Computed values

W_Al at the Σ3 (112)[1-10] STGB in CsCl-type RhAl, Al substitutional site, 1.3 Å off the boundary plane, 1 solute/0.87 nm²; r2SCAN meta-GGA (remark: not checked against measurements); energy of the segregated solute minus that of the solute on a substitutional site in bulk RhAl: -0.78 eV